monoclinic ZrO₂ in #14, silicon substituting for zirconium (Si_Zr), most favourable atomic arrangement for each defect charge
functional: hybrid DFT (HSE06)
remark: the supercell may bias an open shell's anisotropy; not checked against measurements
ΔE_form at ε_vol = -1.5% (hydrostatic), q = -1, EF at VBM: 76 meV
ΔE_form at ε_vol = +1.5% (hydrostatic), q = -1, EF at VBM: -60 meV
strain-induced shift in formation energy under -2% in-plane biaxial strain on (001), q = -1, EF = E_VBM: 75 meV
strain-induced shift in formation energy under +2% in-plane biaxial strain on (001), q = -1, EF = E_VBM: -123 meV
ΔE^f (q = -1, EF = Ev, σ ∥ [100], ε = -1%): 68 meV
ΔE^f (q = -1, EF = Ev, σ ∥ [100], ε = +1%): -69 meV

gas-phase dissociative electron attachment e⁻ + ZrF4(thf) → ZrF3(thf)⁻ + F, thf: tetrahydrofuran
functional: r2SCAN-D4//ωB97X-D3(BJ)
remark: not checked against measurements
Eth (thermochemical, 0 K): 6.48 eV

NaCl-type AlN with La substituting 4.17% of the cations, cell and ions relaxed to zero stress, single Al₄₆La₂N₄₈ SQS cell
functional: HSE06 on r2SCAN+rVV10 geometries
remark: the same calculation in r2SCAN+rVV10 missed its lab check
energy difference from the wurtzite phase, E − E_wurtzite: 417.7 meV per formula unit

CHCHCHC* dissociation into CHCHC* and CH* on the Al/Sc-terminated Al₃Sc(111) surface
functional: rev-vdW-DF2
remark: a much lower path may exist
d(C–C) at the saddle point for the bond being cleaved: 2.15 Å
abs(ν_imag) at the TS, rigid slab: 314 cm⁻¹
q_Bader(ads) at the TS: -3.73 e
zero-point energy correction to the forward activation energy: -0.09 eV